Calculated properties

According to r2SCAN+rVV10, 119Sn Mössbauer spectroscopy of monoclinic SnCeBa2S6 in P2_1/c has a Sn isomer shift δ (vs. CaSnO3 or SnO2) of 1.03 mm/s, a quadrupole splitting (QS) at the Sn site of -0.11 mm/s, a main component V_zz of the EFG tensor at Sn of 1.20 ×10²¹ V/m² and an electric field gradient asymmetry η at the tin nucleus of 0.68.